Simulation summary

r2SCAN meta-GGA predicts that a Ga atom (bonded to 4 O; 3.33 Å from the defect) at an O vacancy holding two H (charge 0; as two H on metals; the missing O was bonded to 1 Ga and 3 Zn; nearest metals Zn at 1.7 Å, Zn at 1.9 Å, Zn at 2.5 Å, Ga at 3.1 Å and In at 3.4 Å) in InGaZnO4 with an amorphous structure (remark: not checked against measurements; a learned potential made the glass; with the core hole its sign may differ) has a Ga 1s binding energy shift without final-state effects, relative to the Ga average in the defect-free film of -0.25 eV and a Ga 1s binding energy shift without final-state effects, relative to the same atom in the absence of the defect of -0.16 eV.